Simulation summary

r2SCAN predicts that the (100) surface plane of Cs2MgCl4 in I4/mmm, #139 (10.1 Å thick film) has a valence band maximum below the vacuum level of 5.88 eV. r2SCAN+D4 predicts that gallium on the indium site (GaIn) (site 1 of 4) in a sheet of In4Se3S (6.25% Ga-doped) has a valence band maximum below the vacuum level of 6.31 eV. PBEsol gives a sheet of CoSb2O3Br2 a valence band maximum below the vacuum level of 4.92 eV. r2SCAN predicts that a neutral calcium vacancy (VCa) in a sheet of Sr2CaI6 (supercell of 45 atoms) has a valence band maximum below the vacuum level of 6.77 eV.